According to PBEsol on r2SCAN geometries, the mean line of the regular Hf atoms 3 to 5.5 Å from the metal in the monoclinic HfO2(010) in a stack of monoclinic HfO2(010) between Pt(111) electrodes (remark: one small model of the interface; the frozen core made Hf's shifts 21% too large in test molecules) has a σ(ΔE_B) over atoms for Hf 4f (initial state) of 0.28 eV.

At the PBEsol on HSE06 geometries level, the mean line of the regular Hf atoms inside the amorphous HfO2 in a stack of HfO2 on In-terminated InP(001) (remark: one small model of the interface; the frozen core made Hf's shifts 21% too large in test molecules) shows a σ(ΔE_B) over atoms for Hf 4f (initial state) of 0.37 eV.

According to PBEsol on HSE06 geometries, the mean line of the regular Hf atoms inside the orthorhombic Hf0.5Zr0.5O2 in a stack of (100)-oriented orthorhombic Hf0.5Zr0.5O2 on amorphous Al2O3 (remark: one small model of the interface; the alloy is an ordered stand-in; the frozen core made Hf's shifts 21% too large in test molecules) has a σ(ΔE_B) over atoms for Hf 4f (initial state) of 0.09 eV.

According to PBEsol on HSE06 geometries, the mean line of the regular Hf atoms inside the orthorhombic Hf0.5Zr0.5O2 in a stack of orthorhombic Hf0.5Zr0.5O2(100) on amorphous SiO2 (remark: one small model of the interface; the alloy is an ordered stand-in; the frozen core made Hf's shifts 21% too large in test molecules) has a σ(ΔE_B) over atoms for Hf 4f (initial state) of 0.10 eV.